Simulation summary

## Au3Ag2In (P2/m, #10), (001) face, 19.2 Å film
PET-OMAD-S (machine-learned potential) results
remark: doubtful
surface energy γ: 0.90 J/m^2

## CaNiIn4 (Cmcm, #63), (110) face, 4.2 Å film
HSE06 results
remark: doubtful: it includes the strain energy of another functional's geometry
surface energy γ: 0.88 J/m^2

## Fe2CoPd3 (P4/mmm, #123), (101) face, 10.3 Å film
r2SCAN results
surface energy γ: 1.92 J/m^2

## FeIr5 (Cm, #8), (010) face, 5.4 Å film
MACE-MPA-0 (machine-learned potential) results
surface energy γ: 2.79 J/m^2